DFT results

transition-state theory on r2SCAN+rVV10 predicts that the reaction [CH3O3S]* + Ru(tmm)(CO)3 → [CH3O3S]Ru(tmm)(CO)2* + CO (Ru(tmm)(CO)3 = tricarbonyl(trimethylenemethane)ruthenium) at a full inhibitor layer of methanesulfonic acid (bound by MeSO3H + OH* → CH3SO3* + H2O; 0.7 per nm²) on methylated a-SiO2 (SiOCH model) with 2.8 Si-CH3 and 1.4 OH per nm² (1.45 nm² periodic slab, gas held at 10 Pa) (remark: not checked against measurements; an unconfirmed saddle; one patch of a glass that a learned potential made; the slab may have a lower form; with estimated vibrations) has a log10 of the prefactor of the reaction from the adsorbed state in s⁻¹ (250 °C) of 13.1 and a log10 of the rate constant of the reaction from the adsorbed state in s⁻¹ (250 °C) of -5.4.